compound & space group & method & result \\
\hline
AmIrH6 & R-3m & r²SCAN & unsigned on-site spin magnetic moment (Am, w/ SOC) 5.52 μB; total spin mag. moment incl. SO coupling 5.87 μB per formula unit \\
orthorhombic BaLaPdS$_{3}$ & Cmcm & r²SCAN+rVV10 & mean atomic volume 25.0 A^3/atom \\
triclinic C$_{7}$H$_{13}$ClN$_{2}$O & P$\bar{1}$ & r²SCAN+rVV10 & C45 -0.1 GPa; C46 0.3 GPa; C56 0.1 GPa \\
monoclinic K$_{3}$BiCl$_{6}$ & P2$_{1}$/c & r²SCAN+rVV10 & 3p orbital population per K atom (occupied states) 6.0; normalized first moment of the occupied K 3p projected density of states about the VBM -11.55 eV; 6s orbital population per Bi atom (occupied states) 2.0; normalized first moment of the occupied Bi 6s projected density of states about the VBM -8.55 eV; 6p orbital population per Bi atom (occupied states) 1.8; 3p orbital population per Cl atom (occupied states) 5.6 \\
Co3(AsO4)2 & P21/c & r²SCAN+U shifted to the HSE06 gap & long-wavelength index of refraction 1.91; electronic dielectric constant 3.65; index of refraction at 589 nm 1.95; Δn (long-wavelength limit) 0.056; birefringence value (Δn) at λ = 589 nm 0.058; Abbe coefficient 34 \\
cubic Ru$_{2}$GaGe & Fm$\bar{3}$m & r²SCAN & 4s orbital population per Ge atom (occupied states) 1.2; occupied Ge 4s band center relative to the Fermi level -9.78 eV; 4p orbital population per Ge atom (occupied states) 2.5; occupied Ge 4p band center relative to the Fermi level -4.60 eV \\
hexagonal La$_{3}$PdPt$_{2}$Pb$_{3}$ & P$\bar{6}$2m & r²SCAN & lanthanum 5d density of states at the Fermi energy per eV per lanthanum atom 0.42; lanthanum 4f density of states at the Fermi energy per eV per lanthanum atom 0.064; palladium 4d density of states at the Fermi energy per eV per palladium atom 0.28; platinum 5d density of states at the Fermi energy per eV per platinum atom 0.12; lead 6s density of states at the Fermi energy per eV per lead atom 0.068; lead 6p density of states at the Fermi energy per eV per lead atom 0.34 \\
tetragonal Sc$_{2}$NiAu$_{3}$ & P4mm & r²SCAN & formation enthalpy -0.70 eV atom⁻¹ \\
Sr2Pt3Zn4Sn & P-4m2 & r²SCAN & 5p orbital population per Sn atom (occupied states) 3.5; occupied Sn 5p band center relative to the Fermi level -3.06 eV \\
hexagonal BaSr$_{2}$Zn$_{6}$ & P6/mmm & r²SCAN & shortest Zn–Zn distance 2.55 angstrom; closest Sr–Zn contact distance 3.41 angstrom; closest Ba–Zn contact distance 3.45 angstrom \\
tetragonal CsCaH$_{2}$F & P4/mmm & r²SCAN shifted to the HSE06 gap & long-wavelength index of refraction 1.68; electronic dielectric constant 2.82; index of refraction at 589 nm 1.71; Δn (long-wavelength limit) 0.005; birefringence value (Δn) at λ = 589 nm 0.007; Abbe coefficient 29 \\
hexagonal H & P6$_{3}$/mmc & r²SCAN+rVV10 & electric field gradient V$_{zz}$ at H 3.29 ×10²¹ V/m²; quadrupole asymmetry parameter for hydrogen 0.00; H quadrupolar coupling constant C$_{Q}$ (absolute value) 0.227 MHz; highest pure quadrupole resonance frequency of hydrogen 0.170 MHz \\
trigonal SmCrTeO$_{6}$ & P$\bar{3}$1c & r²SCAN+U & Pugh's ductility index (B/G) 2.14; longitudinal elastic wave velocity (v$_{l}$) 6.46 km s⁻¹; transverse elastic wave velocity v$_{t}$ 3.46 km s⁻¹; average speed of sound 3.87 km s⁻¹; Debye temperature (Θ$_{D}$) 493 K; glass limit of κ$_{lat}$ 1.4 W/(m K) \\
tetragonal V$_{5}$W$_{4}$Ru & P4/mmm & r²SCAN & formation enthalpy -0.16 eV atom⁻¹ \\
monoclinic MgSc$_{2}$Zr$_{3}$N$_{6}$ & C2/m & r²SCAN & 3d orbital population per Sc atom (occupied states) 1.5; occupied Sc 3d band center relative to the Fermi level -3.98 eV; 4d orbital population per Zr atom (occupied states) 2.3; occupied Zr 4d band center relative to the Fermi level -4.55 eV; 2p orbital population per N atom (occupied states) 4.3; occupied N 2p band center relative to the Fermi level -4.49 eV \\
tetragonal LaCuOTe & P4/nmm & r²SCAN shifted to the HSE06 gap & long-wavelength index of refraction 2.73; electronic dielectric constant 7.45; index of refraction at 589 nm 2.99; Δn (long-wavelength limit) 0.069; birefringence value (Δn) at λ = 589 nm 0.125; direct absorption edge (α = 1 μm⁻¹) 2.40 eV \\